compound	space group	system	theory	remark	result
clean anatase TiO2(101) surface	-	C atom (bonded to O and Mo; one of 6 alike) of intact adsorbed Mo(CO)6, coverage 0.86 per nm²	HSE06 ΔSCF on r2SCAN+rVV10 geometries	not checked against measurements	C 1s CLS relative to the C bonded to O and Mo in gas-phase molybdenum hexacarbonyl -0.12 eV
α-cristobalite SiO2(101) with 4.9 single silanols per nm²	-	C atom (in C12H21O5Ti; bonded to 3 H and C; C-C 1.49 Å) of the adsorbed product of the step O-Ti(C5Me5)(OMe)2* + O3 → O-Ti(OMe)2(C5Me5O3)* (earlier: Ti(C5Me5)(OMe)3 binds at O-H and loses OMe as MeOH), coverage 0.61 per nm²	r2SCAN ΔSCF on r2SCAN+rVV10 geometries	not checked against measurements; the product may have lower forms	core-level C 1s binding-energy shift (relative to C bonded to 3 H and C in gaseous Ti(C5Me5)(OMe)3) 0.76 eV; initial-state part of the C 1s shift (relative to C bonded to 3 H and C in gaseous Ti(C5Me5)(OMe)3) 1.30 eV; final-state (screening) part of the C 1s shift (relative to C bonded to 3 H and C in gaseous Ti(C5Me5)(OMe)3) -0.54 eV
amorphous Al2O3 with 7.2 OH per nm²	-	C atom (in a molecule with no bond to the surface; bonded to 3 H and C; one of 4 alike) of intact adsorbed SiH3(NiPr2), coverage 0.90 per nm²	HSE06 ΔSCF on r2SCAN+rVV10 geometries	not checked against measurements; one small patch, and a learned potential made the glass; the surface is metastable, as it has a lower form	C 1s BE shift (reference: C attached to C and 3 H in SiH3(NiPr2) vapor) -0.20 eV
bare Cu(111) surface	-	C atom (in CO; bonded to O, and to 3 Cu of the surface) of reacted Fe(CO)5 (split into C4FeO4 (on Cu) and CO (on Cu)), coverage 1.14 per nm²	r2SCAN ΔSCF on r2SCAN+rVV10 geometries	not checked against measurements; other products may be lower	core-level C 1s binding-energy shift (relative to C bonded to O and Fe in gaseous Fe(CO)5, a mean over 5 such atoms, after adding the adsorbate-free surface's work function) -3.45 eV; initial-state part of the C 1s shift (relative to C bonded to O and Fe in gaseous Fe(CO)5, a mean over 5 such atoms, after adding the adsorbate-free surface's work function) -0.01 eV; final-state (screening) part of the C 1s shift (relative to C bonded to O and Fe in gaseous Fe(CO)5, a mean over 5 such atoms, after adding the adsorbate-free surface's work function) -3.44 eV
β-Si3N4 (0001) facet functionalized with NH2 at 6.0/nm² and NH at 6.0/nm²	-	C atom (in a molecule with no bond to the surface; bonded to 3 C and Ru; one of 3 alike) of intact adsorbed (2,4-dimethylpentadienyl)(ethylcyclopentadienyl)ruthenium, coverage 0.67 per nm²	PBEsol ΔSCF on r2SCAN+rVV10 geometries	not checked against measurements	core-level C 1s binding-energy shift (relative to C bonded to 3 C and Ru in gaseous Ru(EtCp)(dmpd), a mean over 3 such atoms) -0.58 eV
hydroxylated monoclinic HfO2(-111) slab carrying 2.3 terminal OH groups, 2.3 bridging OH groups and 2.3 H2O molecules per square nanometer of surface	-	C atom (in C4F5; bonded to C and F, and to O of the surface) of reacted hexafluorobutadiene (split into F (on Hf) and C4F5 (on O)), coverage 0.76 per nm²	r2SCAN ΔSCF on r2SCAN+rVV10 geometries	not checked against measurements; other products may be lower	C 1s BE shift (reference: C attached to C and 2 F in C4F6 vapor) -2.90 eV; initial-state C 1s CLS vs. C with 2 F and one C as nearest neighbors in C4F6 vapor -1.65 eV; ΔBE_final-state(C 1s) vs. C bonded to 2 F and C in C4F6(g) -1.25 eV
Ru(0001)-p(2×2)-O (θ = 1/4, hcp sites)	-	C atom (bonded to H and 2 C; one of 5 alike) of intact adsorbed aniline, coverage 0.99 per nm²	RPBE ΔSCF on r2SCAN+rVV10 geometries	not checked against measurements	core-level C 1s binding-energy shift (relative to C bonded to H and 2 C in gaseous aniline, a mean over 5 such atoms, after adding the adsorbate-free surface's work function) -0.48 eV
4H-SiC	P63mc	Ti on Si's site next to interstitial O, 4H polytype, charge -2, on the Si site with 4 C at 1.88 to 1.89 Å, atom: C with 3 Si at 1.82 to 1.90 Å and 1 Ti at 2.06 Å, 2.1 Å from the defect	r2SCAN ΔSCF	such values missed their lab check	C 1s binding energy shift with respect to the corresponding site in the pristine bulk -1.69 eV; ΔEB(C 1s) relative to the perfect-crystal C site average -1.72 eV; C 1s initial-state CLS vs. the equivalent site in defect-free bulk -1.53 eV; final-state term of the C 1s CLS (referenced to the equivalent site in the defect-free bulk) -0.16 eV
SiO2 on the polar faces of 4H-SiC (model 4)	-	C atom (bonded to 2 H at 1.09 to 1.10 Å and 2 C at 1.61 Å; bonded to the added H; 0.5 Å into the 4H-SiC from the interface at the Si face (0001) of 4H-SiC) at a regular C-C bond with added 2 H (charge 0; 0.6 Å into the 4H-SiC from the interface at the Si face (0001) of 4H-SiC) in a stack	r2SCAN ΔSCF on HSE06 geometries	atoms' shifts narrowly missed their lab check; one small model of the interface; the named bond stays whole, and another breaks	C 1s XPS chemical shift from the mean binding energy in the defect-free 4H-SiC interior 2.34 eV
unpassivated germanium (100) in the p(2×2) tilted-dimer structure	-	C atom (bonded to H and 2 C) of intact adsorbed pyrrole, coverage 0.78 per nm²	HSE06 ΔSCF on r2SCAN+rVV10 geometries	not checked against measurements; less sure, as electrons probably drifted into a level that the hole pulls down	core-level C 1s binding-energy shift (relative to C bonded to H and 2 C in gaseous pyrrole) -0.34 eV
hydroxylated wz-ZnO(0001) (5.6 μ-OH nm⁻²)	-	C atom (in C4H10Al; bonded to 2 H, C and Al; C-C 1.54 Å, C-Al 2.07 Å) of reacted AlEt3 (split into C4H10Al (on O) and C2H5 (on Zn)), coverage 0.92 per nm²	PBEsol ΔSCF on r2SCAN+rVV10 geometries	not checked against measurements; the slab has an unscreened polarization field; other products may be lower	XPS chemical shift of C 1s with respect to C bound to 2 H, C and Al in gaseous triethylaluminium -2.22 eV
TiN(111) slab capped by a complete layer of NH in place of the next N plane	-	C atom (in C7H13N2Ti; bonded to 3 H and N; one of 2 alike) of the adsorbed product of the step N-Ti(C5H5)(NMe2)2* + NH3 → N-Ti(C5H5)(NH2)(NMe2)* + HNMe2 (earlier: TiCp(NMe2)3 binds at N-H and loses NMe2 as HNMe2), coverage 1.08 per nm²	PBEsol ΔSCF on r2SCAN+rVV10 geometries	not checked against measurements; an idealized termination; the product may have lower forms; the hole is probably overscreened in this small cell	core-level C 1s binding-energy shift (relative to C bonded to 3 H and N in gaseous TiCp(NMe2)3, after adding the adsorbate-free surface's work function) -1.81 eV
bare Ir(111) surface	-	C atom (bonded to 3 H and Al; C-Al 1.98 Å) of intact adsorbed AlHMe2, coverage 0.98 per nm²	r2SCAN ΔSCF on r2SCAN+rVV10 geometries	not checked against measurements; at best metastable, as a reacted form is lower	core-level C 1s binding-energy shift (relative to C bonded to 3 H and Al in gaseous AlHMe2, after adding the adsorbate-free surface's work function) -1.09 eV; initial-state part of the C 1s shift (relative to C bonded to 3 H and Al in gaseous AlHMe2, after adding the adsorbate-free surface's work function) 1.93 eV; final-state (screening) part of the C 1s shift (relative to C bonded to 3 H and Al in gaseous AlHMe2, after adding the adsorbate-free surface's work function) -3.02 eV
Si(100)-(2×1), with one Cl on each dimer atom	-	C atom (in C4H11N; bonded to 3 H and C; one of 3 alike) of reacted tBuNH2 (bonded to the surface, from which Cl came loose), coverage 0.85 per nm²	r2SCAN ΔSCF on r2SCAN+rVV10 geometries	not checked against measurements; other products may be lower	core-level C 1s binding-energy shift (relative to C bonded to 3 H and C in gaseous tBuNH2) -0.02 eV; initial-state part of the C 1s shift (relative to C bonded to 3 H and C in gaseous tBuNH2) 1.48 eV; final-state (screening) part of the C 1s shift (relative to C bonded to 3 H and C in gaseous tBuNH2) -1.50 eV
hydroxylated (111) surface of bixbyite-type Y2O3 with a bridging OH coverage of 3.1 nm⁻²	-	C atom (in C2H5O; bonded to 2 H, O and C) of reacted EtOH (split into C2H5O (on Y) and H (on O)), coverage 0.52 per nm²	PBEsol ΔSCF on r2SCAN+rVV10 geometries	not checked against measurements; other products may be lower	C 1s BE shift vs. the C bonded to C, O and 2 H in ethanol vapour -2.14 eV
bare CoSi2(111), ending in a Si-Co-Si trilayer	-	C atom (bonded to 2 H, N and C; one of 4 alike) of intact adsorbed Zr(NEtMe)4, coverage 0.91 per nm²	r2SCAN ΔSCF on r2SCAN+rVV10 geometries	not checked against measurements	core-level C 1s binding-energy shift (relative to C bonded to 2 H, N and C in gaseous Zr(NEtMe)4, after adding the adsorbate-free surface's work function) 0.16 eV